Formula  Space group  Case  measured  Theory  Remark  Result
tetragonal Zr4GeP  P4/mcc, #124  (001)-oriented surface, outermost layer a half-occupied layer of GeP, subsurface 4 Zr  -  DFT (r2SCAN)  -  outer atoms move out from slab middle (Ge) -0.10 Å; outer atoms move out from slab middle (P) -0.34 Å
monoclinic AgSCN  C2/c, #15  (010)-oriented surface, outermost layer S, subsurface C, from the bulk band edges  -  DFT (r2SCAN)  -  electron affinity 3.39 eV
orthorhombic GeAsSe  Pnna, #52  neutral vacant As site (Va_As), As-rich  -  r2SCAN+rVV10  -  unrelaxed formation energy 2.81 eV; change of net moment 1 μB
hexagonal TmIr3B2  P6/mmm, #191  (0001)-oriented surface, outermost layer 3 Ir, subsurface TmB2  -  DFT (r2SCAN)  -  work function 5.33 eV
cubic SiAs4Se8  F-43m, #216  (100)-oriented surface, outermost layer As2Se4, subsurface Si  -  r2SCAN+rVV10  -  filled surface states above valence top 0.12 eV; tensile surface stress averaged over directions 0.7 N/m
monoclinic Ba3Si2As4  C2/c, #15  vacant Si site (Va_Si)  -  r2SCAN+rVV10 with HSE06 band edges  further charges may be stable  zero phonon line (electron capture at charge +1) 0.71 eV; relaxation energy (electron capture at charge +1) 0.64 eV; mean phonon energy (electron capture at charge +1) 6 meV; lower bound on the Huang Rhys factor (electron capture at charge +1) 103.3; classical barrier to nonradiative capture (electron capture at charge +1) 0.00 eV
monoclinic Sm2(CN2)3  C2/m, #12  (010)-oriented surface, outermost layer Sm2(CN2)3, subsurface Sm2(CN2)3, from the bulk band edges  -  DFT (r2SCAN)  4f levels left out  electron affinity 2.72 eV
tetragonal Ba2YTaO6  -  Ti-for-Ta substitution (Ti_Ta)  -  r2SCAN with HSE06 band edges  -  emission width at 300 K (electron capture at charge 0) 0.69 eV
t-ZrO2  -  Ar at an interstitial site (Ar_i), in the growth that favours it most  -  r2SCAN with HSE06 band edges  further charges may be stable  formation energy with Fermi level in mid gap 7.51 eV
orthorhombic YF3  Pnma, #62  Hf-for-Y substitution (Hf_Y)  -  hybrid DFT (HSE06)  -  zero phonon line (hole capture at charge 0) 7.92 eV; relaxation energy (hole capture at charge 0) 1.73 eV; mean phonon energy (hole capture at charge 0) 50 meV; lower bound on the Huang Rhys factor (hole capture at charge 0) 34.6; classical barrier to nonradiative capture (hole capture at charge 0) 5.52 eV; emission peak if radiative (hole capture at charge 0) 6.19 eV
pyroxmangite (MnSiO3)  P-1  -  MnSiO3 (rhodonite, P-1): formation enthalpy = -1320.9 kJ/mol (298.15 K)  r2SCAN+U  -  formation energy -2.71 eV/atom
rhombohedral ZnAlAsS  R3m, #160  N-for-S substitution (N_S), in the growth that favours it most  -  r2SCAN with HSE06 band edges  -  formation energy with Fermi level at valence band top (charge 0) 3.14 eV; formation energy with Fermi level at valence band top (charge -1) 3.22 eV
orthorhombic Y3Ge7  Cmmm, #65  (110)-oriented surface, outermost layer Ge, subsurface Y, Ge, Y, Ge and Y and, on the other side, outermost layer Ge, subsurface Ge and Ge  -  DFT (r2SCAN)  -  mean surface energy 0.90 J/m²; mean tensile surface stress averaged over directions 1.7 N/m
SrF2  -  neutral vacant F site (Va_F), fluorite-type, q = 0, unpaired electrons: 1  -  DFT (r2SCAN)  not checked against measurements  formation energy (against half a free F2 molecule) 6.93 eV
monoclinic GaAl2Te3  C2/m, #12  -  -  hybrid DFT (HSE06)  -  theoretical layer band gap 2.40 eV
Zn(N3)2  P21/c  C on N's site, site 4e at 0.41 0.57 0.82, in equilibrium with the phases into which the crystal would decompose  -  r2SCAN+rVV10 with HSE06 band edges  -  formation energy with Fermi level in mid gap 0.15 eV